When ScYO₃ [Pnma] is calculated with r2SCAN, the optical dielectric constant is 4.35, the min ω_opt(Γ) is 96 cm^-1 and the maximum zone-center phonon frequency with LO-TO splitting is 704 cm^-1.

When Zn₇HgMg₂₄O₃₂ [P4/mmm] is calculated with the study of doping limits (r2SCAN, against HSE06's band edges), the n-type doping limit (E_CBM − E_F) is 2.52 eV.

When MoMgO₄ [Cmcm] is calculated with r2SCAN, the net spin moment is 0.00 μB/atom.

When Sc₂Ge₂O₇ [Fd3̄m] (ion: Cu, by: interstitial, directions: 1) is calculated with a search for hops corrected in HSE06 (with a learned potential, which alone relaxed some or all structures), the copper interstitial migration energy along the most favorable pathway (HSE06) is 1.92 eV.

When Ca4Bi2O [I4/mmm] is calculated with r2SCAN, the shear modulus μ is 34 GPa and the Young's modulus is 83 GPa.

We ran optB88-vdW on Ta₂CSeS [P321] and found that its net spin moment is 0.00 μB/atom.

When the (101̄0) facet of CoBiTeO₆ [P3̄1c] (nonmagnetic calculation) is calculated with r2SCAN, the surface energy per unit area is 1.10 J/m2.

When AlSr₃O₄F [I4/mcm] is calculated with r2SCAN+rVV10 for the defects, against the other code's G0W0 band edges, the p-type pinning level above the G0W0 valence band edge is 1.26 eV and the depth of the n-type pinning level below the G₀W₀ quasiparticle CBM is 2.02 eV.

We ran r2SCAN on the (211) surface of Gd2Mn2O7 [Fd-3m] and found that its ionisation energy is 5.13 eV.

We ran r2SCAN+rVV10 on PdGaGe₂Ir₂Te₃ [P2₁/c] and found that its net spin moment is 0.00 μB/atom.

When CuNO₃ [R3̄c] is calculated with r2SCAN+U+rVV10, the mean atomic volume is 10.0 Å^3/atom.

We ran PBEsol on Y3OsC [Cmcm] and found that its bulk modulus K is 101 GPa.

When ZnCu₃LiSi₂S₇ [Cc] is calculated with an optimally tuned hybrid with spin-orbit coupling, the calculated band gap is 2.07 eV.

We ran r2SCAN on BeO [F-43m] (no spin) and found that its formation energy from the elements is -2.97 eV atom⁻¹. As measured, BeO (α, P63mc) has a formation enthalpy of -145.4 kcal/mol, or -3.153 eV/atom (298 K).

We ran r2SCAN on the (20-21) surface of NaPt3AgB [P6/mmm] and found that its surface energy per unit area is 1.38 J/m2.

We ran r2SCAN on Ni2TiTe2 [Pnma] and found that its shear modulus μ is 17 GPa and its Young's modulus is 43 GPa.